When Sr2Mn2OSe2F2 in I4/mmm, No. 139 is calculated with MS1, the largest spin moment on one atom is 4.370 μB.

We ran SevenNet-0 (machine-learned potential) on TaWN (100) in P4/nmm, No. 129 (6.1 Å thick film) and found that its surface energy is 2.76 J/m2.

When a substitutional P impurity at the O site (site 1 of 2) in ramsdellite TiO2 (on 1 of 16 sublattice sites) is calculated with HSE, the computed gap between filled and empty levels is 0.928 eV, the net spin moment of the cell is 1 μB and the largest spin moment on one atom is 0.494 μB.

We ran EV93 on ScCoFeGe2 (100) in I-4m2, No. 119 (7.7 Å thick film) (remark: doubtful) and found that its work function is 3.84 eV.

When K2LiRhH6 in Fm-3m, No. 225 is calculated with DFT-LDA, the Poisson's ratio (Hill average) is 0.262, the longitudinal speed of sound in a polycrystal is 4.758 km/s, the transverse speed of sound in a polycrystal is 2.703 km/s and the elastic Debye temperature is 400.1 K.

When Pt8Te7Se in R3m, No. 160 is calculated with vdW-DF-cx, the computed band gap is 0.00 eV.

We ran HSE on the neutral La vacancy in La2Au3ZnGa4 in P-4m2, No. 115 (calculated in a cell of 30 atoms) and found that its density of states within about 0.4 eV of the Fermi level is 0.384 states/eV per atom.

We ran r²SCAN+D3(BJ) on ZrVTe4 in P2/m, No. 10 and found that its volume is 28.0 Å³/atom.

We ran GGA-PBEsol on Al4P3As in P3m1, No. 156 and found that its transverse speed of sound in a polycrystal is 3.947 km/s and its elastic Debye temperature is 474.3 K.

We ran WC on Sr2Au4InSi3 in P-4m2 (remark: doubtful: it includes the strain energy of another functional's geometry) and found that its formation energy is -0.54 eV/atom.

When La2Pt2Au in P4/mbm is calculated with HSE, the computed band gap is 0.00 eV.

When Ti3Co2Cu3 in P-62m, No. 189 is calculated with EAM (force field), the lowest optical phonon at the zone centre (negative if imaginary) is 53.23 cm⁻¹.

We ran HSE on V4N3 (100) in I4/mmm, No. 139 (6.1 Å thick film) and found that its computed band gap is 0.00 eV.

When a neutral native S interstitial in CuZnCr4S8 in F222, No. 22 (calculated in a cell of 28 atoms) is calculated with GGA-PBEsol, the largest shift of a host atom is 1.063 Å.

We ran r²SCAN+rVV10 on Ni7Al (100) in I4/mmm, No. 139 (5.2 Å thick film) and found that its density of states within about 0.2 eV of the Fermi level is 1.158 states/eV per atom, its spin polarisation near the Fermi level is -71.48 % and its largest spin moment on one atom is 0.854 μB.

We ran PBEsol+DMFT on L10 CoPt in P4/mmm, No. 123 and found that its largest lasting moment of a d shell in the paramagnet is 1.409 μB and its largest instantaneous moment of a d shell is 1.848 μB.